DFT results

NiPtSi2 in Pmn21, no. 31, H(i) center by DFT (r2SCAN) → change of the cell's net moment with one H atom added 0.00 μB
Pd3CuIn4 in Im-3m, no. 229, H(i) center by r2SCAN+rVV10 → change of the cell's net moment with one H atom added 0.00 μB